First-principles data

formula	case	functional	remark	result
pristine TiN(100)	reaction Mo(PhEt)2 → Mo(PhEt)* + PhEt* (Mo(PhEt)2 = bis(ethylbenzene)molybdenum) at a full inhibitor layer of butylphosphonic acid (bound by BuPO3H2 → PC4H10O3* + ½ H2; 5.6 per nm²), less one molecule per cell,, 1.78 nm² cell, gas at 10 Pa	transition-state theory on r²SCAN+rVV10	not checked against measurements; a structure isn't fully relaxed; a surface atom is drawn up, over an unknown barrier; from a constrained structure, not a true saddle; its electronic state is in doubt; the final products' energy is unknown; the top may be a constrained point on the way into the layer; with estimated vibrations	log10 of the net rate per site in s⁻¹ at 150 °C, ignoring competing reactions -93.1; log10 of the net rate per site in s⁻¹ at 250 °C, ignoring competing reactions -75.7; log10 of the net rate per site in s⁻¹ at 350 °C, ignoring competing reactions -63.8
amorphous TiO2 with 4.1 OH per nm²	reaction Mo(MeCp)(CO)2(NO) → Mo(MeCp)(CO)(NO)* + CO (Mo(MeCp)(CO)2(NO) = dicarbonyl(methylcyclopentadienyl)(nitrosyl)molybdenum), 1.46 nm² cell, gas at 10 Pa	transition-state theory on rev-vdW-DF2//r²SCAN+rVV10	this method missed its lab check on sticking probabilities; one patch of a glass that a learned potential made; with estimated vibrations	log10 of the net rate per site in s⁻¹ at 150 °C, ignoring competing reactions -10.1; log10 of the net rate per site in s⁻¹ at 250 °C, ignoring competing reactions -8.6; log10 of the net rate per site in s⁻¹ at 350 °C, ignoring competing reactions -7.6; log10 of the net rate per site in s⁻¹ at 450 °C, ignoring competing reactions -6.8